DFT results

crystal & symmetry & functional & remark & mixing energy relative to CsSnBr$_3$ and CsSnCl$_3$ in the Pnma structure [meV/atom] \\
\hline
ordered CsSnBr$_{1.25}$Cl$_{1.75}$ & Pm & rev-vdW-DF2 & doubtful: the cell and its end members may not have kept one structure & 5.920 \\
ordered CsSnBr$_{0.25}$Cl$_{2.75}$ & Pm & r2SCAN & doubtful: the cell and its end members may not have kept one structure & -0.757 \\